Calculated properties

We ran DFT-r2SCAN on ordered CsK0.5Rb0.5Se0.75S0.25 (Fmm2, orthorhombic) and found that its E_form is -1.25 eV atom⁻¹.
We ran DFT-r2SCAN on ordered Sc0.5In0.5N (Pmmn, orthorhombic) (-3% strain along [001], no Poisson relaxation) and found that its calculated bandgap energy is 2.22 eV.
When LuCuS2 (P3m1, trigonal) is calculated with SevenNet-0+D3(BJ) (machine-learned potential), the lowest zone-center optical phonon frequency (negative if imaginary) is 87.63 cm⁻¹.
When ordered CuAlS1.5Te0.5 (C2, monoclinic) ((100) biaxial strain, ε = +1.5%) is calculated with DFT-PBEsol (remark: without LO-TO splitting), the top zone-centre optical mode is 414 cm⁻¹.